Al2S3 (I41md)
functional: DFT-HSE06
computed minimum direct energy gap: 4.23 eV
ρ: 2.06 g/cm3
signed distance to the hull of all other phases (positive above): 18 meV/atom
experiment: Al2S3 (wurtzite): density 2.55 g/cm³; Al2S3 (α, P61): band gap 4.1 eV (300 K)

PrAsO4 (I4_1/a)
functional: DFT-HSE06
remark: 4f levels left out
computed minimum direct energy gap: 6.22 eV
computed fundamental gap including spin–orbit effects: 6.21 eV